DFT results

r2SCAN+U gives triclinic Mn2Ni3Li5O10 in No. 2 a main component Vzz of the EFG tensor at Mn of -2.05 ×10²¹ V/m², a (Vxx − Vyy)/Vzz at the Mn site of 0.47, a magnitude of the Mn quadrupole coupling constant of 16.4 MHz and a frequency of the uppermost Mn NQR line of 4.73 MHz.
r2SCAN+U gives monoclinic CoNiLa3SrO8 in No. 6 a maximum spin moment within an atomic sphere of 1.92 μB.